First-principles data

PBEsol predicts that the (010) surface plane of RhPd5 (space group Cmmm, No. 65) (11.6 Å slab) has a density of states N(E) averaged over approximately E_F ± 0.2 eV of 2.032 states/eV per atom.

PET-MAD-S 1.6 (machine-learned potential) gives Rb2BaCd2SeS3 (space group Cm, No. 8) a mean atomic volume of 32.5 A^3/atom.

PBEsol gives the (100) surface plane of Al2BAs3 (space group I-4m2, No. 119) (9.4 Å slab) an E_vac − E_F of 4.81 eV.

r2SCAN+D4 gives neutral cadmium on the tellurium site (site 1 of 2) in Cd6SSe2Te3 (space group P-4m2, No. 115) (24 atoms/cell) a total spin magnetic moment of the cell of 0.000 μ_B and a maximum local spin moment of 0.000 μ_B.

rSCAN predicts that YBiNb2O8 (space group I-4) (remark: doubtful: it includes the strain energy of another functional's geometry) has an energy relative to the composition-weighted average of BiNbO4 and YNbO4 in their I41/a forms of 3.263 meV/atom.

r2SCAN predicts that the (100) surface of Mn4GaAl (space group Cmmm) (5.8 Å film) has an E_vac − E_F of 4.38 eV.

r2SCAN predicts that phosphorus incorporated on the oxygen sublattice (site 1 of 2) in ramsdellite-type TiO2 (substituted fraction x = 1/16) has a substitutional energy of 6.88 eV.

PET-MAD-S 1.6 (machine-learned potential) predicts that Ta5Rh (space group Cmmm) has a compression modulus of 171 GPa.

HSE06 gives a neutral zirconium vacancy (site 1 of 2) in MgZr6Sn (space group P-6m2, No. 187) (24-atom cell, chemical potentials of the pure elements) (remark: doubtful: it includes the strain energy of another functional's geometry) an E_form of 2.40 eV.

r2SCAN gives the (100) surface of AgCuTeO (space group P4/nmm) (7.5 Å film) a specific surface energy of 0.22 J/m^2.

HISS predicts that neutral tin on the titanium site in a sheet of SnTiO3 (30 atoms/cell) has a theoretical widest band gap in the vicinity of the Fermi level of 3.757 eV and a theoretical energy separation between the highest filled and lowest empty states of 3.757 eV.

WC predicts that BaSn2O3 (space group Imma, No. 74) has a theoretical E_g of 0.57 eV.

PBEsol gives the (001) surface plane of RbNaCdO2 (space group C2/c, No. 15) (7.2 Å slab) an E_vac − E_VBM of 3.74 eV.

HISS predicts that ZrTa2MoS8 (space group Pmm2, No. 25) has a maximum local spin moment of 0.379 μ_B.

GAM predicts that the (010) surface of Zn3SeTe2 (space group Cc) (6.3 Å film) has an electron affinity of 3.47 eV.

HSE06+D3(BJ) predicts that a neutral sulfur vacancy (site 2 of 5) in Ta2W3S5Se5 (space group Cm, No. 8) (30-atom cell, chemical potentials of the pure elements) (remark: doubtful: it includes the strain energy of another functional's geometry) has an E_form of 4.12 eV.

HSE06 gives Hf2Co6B (space group P4/mmm, No. 123) a density of states N(E) averaged over approximately E_F ± 0.4 eV of 0.195 states/eV per atom, a spin polarization near the Fermi level of -22.79 % and a maximum local spin moment of 1.445 μ_B.

r2SCAN predicts that AgPd4Sn (space group F-43m, No. 216) has a mean atomic volume of 17.2 A^3/atom.

WC gives the (101) surface plane of NaTlO2 (space group I41/amd, No. 141) (8.5 Å slab) an E_vac − E_VBM of 4.56 eV.

SG4 predicts that BaMgAu2Zn (space group C2, No. 5) (remark: doubtful: it includes the strain energy of another functional's geometry) has a formation energy per atom of -0.48 eV atom⁻¹.

HSE06 predicts that the (100) surface plane of Li2SrSnSe4 (space group I-42m, No. 121) (7.0 Å slab) has a theoretical E_g (direct) of 3.182 eV.

HSE06 predicts that manganese incorporated on the iron sublattice in Sr3HfFe2O9 (space group P-3m1, No. 164) (substituted fraction x = 1/6) (remark: doubtful: it includes the strain energy of another functional's geometry) has a substitutional energy of -1.36 eV.

PET-MAD-S 1.6 (machine-learned potential) predicts that a neutral aluminum vacancy in Ti3Cu2Al (space group P4/mmm, No. 123) (24-atom cell, chemical potentials of the pure elements) has an E_form of 2.77 eV.

PBEsol gives W4Pt5Cu (space group P4/mmm, No. 123) a density of states N(E) averaged over approximately E_F ± 0.2 eV of 0.629 states/eV per atom, a shear modulus (VRH average) of 147.3 GPa, a VRH Young's modulus of 378.9 GPa, a single-crystal elastic constant C11 of 583.6 GPa, a single-crystal elastic constant C12 of 102.2 GPa and a single-crystal elastic constant C13 of 212.9 GPa.